Relaxed structures from a DFT study of Tc on Si's site in SiGe (F-43m); an ordered alloy

They can include metastable forms, forms that only their symmetry keeps from distorting, and reference structures, such as a clean host or a free molecule. Many lattices were held, and may come from another functional. Learned potentials proposed many of the starting structures, and made any amorphous part.

A supercell with the defect (108 Ge, 107 Si and 1 Tc atoms, net moment 1 μB), relaxed in HSE06:
216
Lattice="-0.0001 0 -16.6403 16.6402 0 0.0001 0 -16.6402 0" pbc="T T T"
Ge 16.633 -16.62 -16.621
Ge 8.322 -13.866 -16.638
Ge 8.322 -8.321 -16.638
Ge 2.769 -2.78 -16.634
Ge 5.55 -0.001 -16.638
Si 6.935 -15.254 -15.253
Si 12.477 -15.253 -15.253
Si 4.162 -12.478 -15.253
Si 9.706 -12.479 -15.252
Si 15.253 -12.481 -15.255
Si 1.387 -9.707 -15.254
Si 6.933 -9.705 -15.253
Si 12.48 -9.707 -15.253
Si 4.16 -6.932 -15.255
Si 9.707 -6.934 -15.253
Si 15.253 -6.935 -15.253
Si 1.372 -4.163 -15.251
Si 6.936 -4.161 -15.253
Si 12.48 -4.161 -15.253
Si 4.167 -1.387 -15.25
Si 9.707 -1.387 -15.253
Si 1.406 -15.247 -15.246
Si 15.244 -1.388 -15.247
Ge -0.001 -13.865 -13.865
Ge 5.547 -13.868 -13.867
Ge 11.092 -13.865 -13.865
Ge 2.775 -11.092 -13.867
Ge 8.319 -11.092 -13.866
Ge 13.868 -11.095 -13.867
Ge 0.001 -8.321 -13.867
Ge 5.546 -8.318 -13.867
Ge 11.095 -8.32 -13.866
Ge 2.775 -5.546 -13.867
Ge 8.322 -5.548 -13.865
Ge 13.869 -5.546 -13.868
Ge 5.557 -2.775 -13.862
Ge 11.093 -2.775 -13.867
Ge 16.637 -2.771 -13.865
Ge 2.781 -0.004 -13.863
Ge 8.322 0 -13.866
Ge 13.855 0.002 -13.86
Si 4.162 -15.254 -12.478
Si 9.706 -15.253 -12.479
Si 15.254 -15.255 -12.481
Si 1.39 -12.479 -12.479
Si 6.933 -12.48 -12.48
Si 12.481 -12.48 -12.48
Si 4.16 -9.706 -12.48
Si 9.707 -9.707 -12.48
Si 15.254 -9.707 -12.48
Si 1.385 -6.933 -12.48
Si 6.933 -6.933 -12.48
Si 12.481 -6.933 -12.481
Si 4.16 -4.158 -12.482
Si 9.707 -4.161 -12.48
Si 15.254 -4.16 -12.479
Si 1.387 -1.387 -12.481
Si 6.937 -1.385 -12.477
Si 12.475 -1.389 -12.476
Ge 2.775 -13.867 -11.092
Ge 8.319 -13.866 -11.093
Ge 13.868 -13.866 -11.094
Ge -0.001 -11.093 -11.092
Ge 5.546 -11.093 -11.093
Ge 11.094 -11.093 -11.093
Ge 2.774 -8.319 -11.094
Ge 8.32 -8.32 -11.094
Ge 13.867 -8.32 -11.094
Ge 0 -5.547 -11.093
Ge 5.546 -5.547 -11.095
Ge 11.095 -5.547 -11.093
Ge 2.773 -2.773 -11.094
Ge 8.322 -2.775 -11.093
Ge 13.866 -2.774 -11.093
Ge 0.001 -0.001 -11.093
Ge 5.548 -0.001 -11.092
Ge 11.092 0.002 -11.092
Si 1.387 -15.253 -9.707
Si 6.933 -15.253 -9.706
Si 12.481 -15.253 -9.708
Si 4.16 -12.48 -9.706
Si 9.707 -12.48 -9.707
Si 15.254 -12.48 -9.707
Si 1.387 -9.706 -9.707
Si 6.933 -9.707 -9.707
Si 12.481 -9.707 -9.707
Si 4.16 -6.934 -9.708
Si 9.707 -6.933 -9.707
Si 15.254 -6.934 -9.707
Si 1.387 -4.16 -9.707
Si 6.933 -4.161 -9.709
Si 12.481 -4.161 -9.706
Si 4.16 -1.387 -9.707
Si 9.706 -1.387 -9.708
Si 15.253 -1.387 -9.707
Ge 0 -13.867 -8.32
Ge 5.546 -13.867 -8.318
Ge 11.095 -13.866 -8.321
Ge 2.775 -11.093 -8.321
Ge 8.32 -11.093 -8.32
Ge 13.867 -11.094 -8.32
Ge -0.001 -8.322 -8.321
Ge 5.546 -8.32 -8.32
Ge 11.094 -8.32 -8.321
Ge 2.774 -5.547 -8.322
Ge 8.319 -5.547 -8.322
Ge 13.868 -5.547 -8.319
Ge 0 -2.773 -8.32
Ge 5.548 -2.774 -8.322
Ge 11.091 -2.775 -8.323
Ge 2.773 -0.001 -8.32
Ge 8.322 0.002 -8.322
Ge 13.865 0 -8.322
Si 4.16 -15.256 -6.931
Si 9.708 -15.253 -6.934
Si 15.253 -15.254 -6.934
Si 1.384 -12.479 -6.935
Si 6.933 -12.48 -6.933
Si 12.481 -12.48 -6.933
Si 4.16 -9.707 -6.933
Si 9.707 -9.707 -6.933
Si 15.254 -9.707 -6.933
Si 1.389 -6.935 -6.935
Si 6.932 -6.933 -6.934
Si 12.481 -6.933 -6.934
Si 4.162 -4.161 -6.935
Si 9.706 -4.161 -6.935
Si 15.253 -4.158 -6.932
Si 1.386 -1.386 -6.933
Si 6.939 -1.39 -6.938
Si 12.473 -1.384 -6.94
Ge 2.779 -2.77 -5.551
Ge 13.851 -2.775 -5.557
Ge 5.56 0.001 -5.554
Ge 2.774 -13.865 -5.549
Ge 8.322 -13.865 -5.548
Ge 13.867 -13.868 -5.546
Ge 0 -11.093 -5.546
Ge 5.546 -11.095 -5.547
Ge 11.095 -11.093 -5.548
Ge 2.775 -8.321 -5.546
Ge 8.318 -8.321 -5.548
Ge 13.868 -8.319 -5.548
Ge -0.001 -5.549 -5.549
Ge 5.547 -5.546 -5.545
Ge 11.092 -5.548 -5.548
Ge 8.322 -2.775 -5.547
Ge 11.093 0.001 -5.547
Ge 16.634 -0.004 -5.548
Si 6.938 -15.253 -4.16
Si 12.48 -15.254 -4.16
Si 1.371 -15.249 -4.164
Si 4.16 -12.482 -4.158
Si 9.708 -12.479 -4.161
Si 15.253 -12.479 -4.16
Si 1.387 -9.707 -4.16
Si 6.933 -9.708 -4.16
Si 12.481 -9.706 -4.16
Si 4.162 -6.935 -4.16
Si 9.706 -6.934 -4.161
Si 15.254 -6.933 -4.158
Si 1.406 -4.167 -4.167
Si 6.935 -4.161 -4.16
Si 12.477 -4.161 -4.161
Si 4.172 -1.39 -4.166
Si 9.707 -1.387 -4.161
Si 15.241 -1.387 -4.168
Ge 2.784 -16.623 -2.791
Ge 5.56 -13.86 -2.775
Ge 11.093 -13.866 -2.774
Ge 16.635 -13.866 -2.769
Ge 2.773 -11.094 -2.773
Ge 8.322 -11.092 -2.775
Ge 13.866 -11.092 -2.773
Ge 0.001 -8.32 -2.772
Ge 5.549 -8.322 -2.773
Ge 11.092 -8.322 -2.775
Ge 13.855 -5.554 -2.775
Ge 2.781 -5.55 -2.769
Ge 8.321 -5.548 -2.773
Ge 5.55 -2.776 -2.772
Ge 11.092 -2.773 -2.773
Ge 16.632 -2.794 -2.794
Ge 8.322 -0.001 -2.772
Ge 13.865 0 -2.774
Si 9.707 -15.253 -1.386
Si 4.173 -15.247 -1.383
Si 15.241 -15.246 -1.386
Si 1.386 -12.48 -1.387
Si 6.938 -12.476 -1.384
Si 12.474 -12.474 -1.389
Si 4.16 -9.707 -1.386
Si 9.706 -9.706 -1.387
Si 15.254 -9.707 -1.386
Si 1.387 -6.933 -1.387
Si 6.937 -6.936 -1.388
Si 12.475 -6.938 -1.384
Si 4.167 -4.163 -1.386
Si 9.707 -4.161 -1.386
Si 15.244 -4.167 -1.385
Tc 1.38 -1.381 -1.398
Si 6.934 -1.387 -1.386
Si 12.479 -1.386 -1.387
Ge 2.78 -13.863 -0.004
Ge 13.852 -13.856 0.002
Ge 0.001 -11.093 0
Ge 5.548 -11.092 0.001
Ge 11.091 -11.091 0.002
Ge 2.773 -8.319 -0.001
Ge 13.866 -8.321 0.001
Ge 5.556 -5.551 0.002
Ge 11.092 -5.547 0.001
Ge 16.637 -5.549 -0.002
Ge 8.322 -2.773 0
Ge 13.864 -2.773 0
Ge 11.092 0 0
